Computed values

When Sc5Ru4In in P4/mmm is calculated with r2SCAN, the minimum Sc–Ru interatomic distance is 2.69 Å and the minimum Sc–In interatomic distance is 3.14 Å.

When Ag2TcF7 in C2/c is calculated with r2SCAN, the minimum Tc–F interatomic distance is 1.93 Å and the minimum Ag–F interatomic distance is 2.42 Å.